- MoAlB MAB phase [Cmcm]: r2SCAN + SOC (remark: The undoped crystal's own electrons and holes change the coefficient by 10 μV/K or more up to 10²¹ per cm³ at 300 K, up to 10²¹ at 600 K and up to 10²¹ at 900 K, and the second set's often at heavier doping and lower temperature too. Those values, of which some even have their sign reversed, hang on the overlap, and on giving electrons and holes the same relaxation time. r2SCAN can close a real gap. HSE06 gives these bands no gap) intrinsic electrical conductivity in the c direction divided by the relaxation time at room temperature 170 ×10¹⁸ per Ω m s, intrinsic electrical conductivity in the c direction divided by the relaxation time at 600 K 170 ×10¹⁸ per Ω m s, intrinsic electrical conductivity in the c direction divided by the relaxation time at 900 K 180 ×10¹⁸ per Ω m s